First-principles data

Q: What does HSE06 give for the (010) surface plane of Ga4NP2As in Cm, no. 8 (5.6 Å film)?
A: The ionization potential is 5.80 eV.

Q: What does AM05 give for the (11-20) surface plane of AgNiF2 in R-3m, no. 166 (8.7 Å film)?
A: The work function Φ is 4.16 eV.